Computed values

formula  symmetry  theory  result
Ca3In2NpN6  C2/m  DFT-r2SCAN  hole effective mass mh* at 8° to the [10−1] axis 3.8 m0; hole effective mass mh* at 6° to the [101] axis 8.7 m0; effective hole mass parallel to b 8.9 m0
Ti3Ge  I-4, No. 82  DFT-r2SCAN  nearest-neighbour bond length d(Ti–Ge) 2.58 Å
FeNi2Al3  P4/mmm  DFT-r2SCAN  nearest-neighbour bond length d(Fe–Al) 2.47 Å; nearest-neighbour bond length d(Ni–Al) 2.47 Å
NbFe4Pd  F-43m  DFT-r2SCAN  saturation magnetization 1.33 T; Fermi-level spin polarization -13 %
NaTl2GaF6  Fm-3m, No. 225  DFT-r2SCAN  Tl 6s PDOS per atom integrated over occupied states 1.8; thallium 6s band centre (filled states only, valence band top at zero) -1.63 eV; Tl 6p PDOS per atom integrated over occupied states 0.4; thallium 6p band centre (filled states only, valence band top at zero) -2.93 eV; Ga 4s PDOS per atom integrated over occupied states 0.4; gallium 4s band centre (filled states only, valence band top at zero) -5.91 eV
VNiGa2  P4/mmm, No. 123  DFT-r2SCAN  nearest-neighbour bond length d(Ni–Ga) 2.62 Å; nearest-neighbour bond length d(V–Ga) 2.62 Å
Yb4Ni13C4  Cmmm, No. 65  DFT-r2SCAN  logarithmic volume derivative of the magnetic moment 2.03; B 161 GPa
BaGa3Ge  I4mm, No. 107  DFT-r2SCAN  intraband plasma frequency 4.67 eV; rms band velocity at the Fermi level 9.89 ×10⁵ m/s; product of resistivity and mean free path 23.8 ×10⁻¹⁶ Ω m²; minimum unscreened plasma frequency 1.85 eV; largest intraband plasma frequency 5.56 eV; resistivity × MFP along the best axis 17.2 ×10⁻¹⁶ Ω m²
Pt5SnGe  P4/mmm, No. 123  DFT-r2SCAN  ε2^inter(0.5 eV) 11; ε2^inter(0.75 eV) 14; ε2^inter(1 eV) 18; ε2^inter(1.25 eV) 60; ε2^inter(1.5 eV) 57; ε2^inter(2 eV) 31
CaMgO2  Pnma  DFT-r2SCAN  second-order elastic constant C44 52.0 GPa; second-order elastic constant C55 66.8 GPa; second-order elastic constant C66 66.9 GPa
Mg2CuAgBi2  Pm, No. 6  DFT-r2SCAN  DOS at EF with SOC 0.18 per eV per atom
Sc2Mg3Zn3  R3m, No. 160  DFT-r2SCAN  orbital-resolved DOS at EF for Sc 3d (eV⁻¹ per Sc atom) 0.80; orbital-resolved DOS at EF for Zn 3d (eV⁻¹ per Zn atom) 0.008
Ru2CrAl  P4/mmm  DFT-r2SCAN  mean atomic volume 13 Å^3/atom
MgZrAu2  P4/mmm, No. 123  DFT-r2SCAN  heat of formation -0.6 eV per atom
YScPdPt  F-43m  DFT-r2SCAN  ε1 at 633 nm -5.3; imaginary part of the dielectric function at 633 nm 9.5
SnNbO4  Cm  DFT-r2SCAN  dE_g/dP -8.1 meV/GPa; computed V(dE_g/dV) 1.26 eV; B 157 GPa